Formula  System  Functional  Remark  Dopant or impurity segregation energy, bulk Mo substitutional site as zero (negative if trapped) [eV]
Ti at the Σ7 (321)[-111] symmetric tilt grain boundary in bcc Mo  substituting on the most open Mo site, one solute atom per 0.93 nm²  r2SCAN  this method missed its lab check  0.01